Calculated properties

Q: What does Boltzmann equation in PET-MAD, on a structure that the potential relaxed and DFT didn't give for silver indium gallium oxide (AgIn3Ga2O8) in R-3m, rhombohedral (temperature: 300)?
A: The coherence (tunnelling) conductivity normalised to total κL at room temperature (BTE, MLIP force constants) is 3 %, the four-phonon scattering fraction for heat-carrying phonons at room temperature (BTE, MLIP) is 7 % and the Λ50 at room temperature (phonon BTE, MLIP) is 42.4 nm.

Q: What does r²SCAN+rVV10 give for magnesium beryllium chloride (MgBe2Cl6) in P21/c, monoclinic?
A: The static dielectric constant is 5.

Task: estimate the r²SCAN+rVV10 result for Br2 O2 Sr2 Zn1 in I4/mmm, tetragonal.
Answer: E_form -2.4 eV atom⁻¹

Q: What does HSE06 give for Cd1 N2 Si1 in I-42d, tetragonal?
A: The theoretical direct band gap is 3.61 eV, the mass density is 5.97 g/cm³ and the decomposition energy (negative if stable) is 91 meV per atom.

Task: estimate the r²SCAN+rVV10 result for double perovskite LiBa2ReO6.
Answer: mass density 7.10 g/cm³, decomposition energy (negative if stable) -99 meV per atom and cohesive energy Ec 5.77 eV atom⁻¹

Q: What does DD-RSH-CAM with spin-orbit coupling give for RbHg2AsBr2 in P-4m2?
A: The theoretical E_gap is 1.6 eV.

Q: What does PBEsol give for ordered Ba0.5Sr0.5 in Pm-3m, cubic?
A: The full-QHA αV/3 at room temperature (PBEsol) is 25.0 ppm/K and the PBEsol thermal expansion mode cancellation ratio −α_neg/α_pos at room temperature is 0.0 %.

Task: estimate the r2SCAN result for HgWO4 in P2/c.
Answer: E_form -1.7 eV atom⁻¹
Measurements on HgWO4 (C2/c) find a formation enthalpy of -937 kJ/mol (298 K).